formula, case, functional, remark, "forward barrier Ea,fwd, referenced to the adsorbed reactant [eV]"
reaction Ru(chd)(CO)* → Ru(chd)* + CO* on Ru(10-11), "chd: 1,3-cyclohexadiene", rev-vdW-DF2, "this method missed its lab check; the barrier may be far too high, as the path may not begin at the reactant's lowest pose", 0.82